At the r²SCAN+rVV10 level, Gd7 Ni2 Te2 (Imm2) shows a formation energy of -0.71 eV per atom. At the DFT-r2SCAN level, As1 Au1 Sr1 (P6$_{3}$/mmc) shows a formation energy of -1.06 eV per atom. According to r²SCAN+rVV10, Sr8Cu4Mn6O15S4 (C2/m) has a formation energy of -2.27 eV per atom. According to DFT-r2SCAN, Ga4 Pd3 Y2 (Pbcn) has a formation energy of -0.81 eV per atom. At the DFT-r2SCAN level, LaAuO3 (Pbcm) shows a formation energy of -2.09 eV per atom. According to HSEsol, In1 S1 (I4/mmm) has a formation energy of -0.59 eV per atom. As measured, In1 S1 (Pnnm) has a formation enthalpy of -33 kcal/mol, or -0.716 eV/atom (298 K). At the DFT-r2SCAN level, Sr2ScNbO6 (P21/c) shows a formation energy of -3.43 eV per atom. According to DFT-r2SCAN, LaGeSb (Cmcm) has a formation energy of -0.93 eV per atom. According to DFT-r2SCAN, sulvanite-type Cu$_{3}$VTe$_{4}$ has a formation energy of -0.30 eV per atom. According to r²SCAN+rVV10, ordered SrSe$_{0.75}$S$_{0.25}$ (R-3m) has a formation energy of -2.41 eV per atom. At the DFT-r2SCAN level, Ge1 La1 O1 Zn1 (P4/nmm) shows a formation energy of -1.75 eV per atom. According to DFT-r2SCAN, B4 Ir4 Mg1 (P4$_{2}$/n) has a formation energy of -0.37 eV per atom. According to DFT-r2SCAN, Fe3 Pd1 (Fm-3m) has a formation energy of 0.01 eV per atom. At the DFT-HSE06 level, orthorhombic LaYO$_{3}$ (Pnma) shows a formation energy of -3.59 eV per atom. At the DFT-r2SCAN level, Cd3 Ru1 Tm4 (P4/mmm) shows a formation energy of -0.43 eV per atom. At the DFT-r2SCAN level, Ag1 Ga1 S4 Zn2 (I-42m) shows a formation energy of -0.80 eV per atom.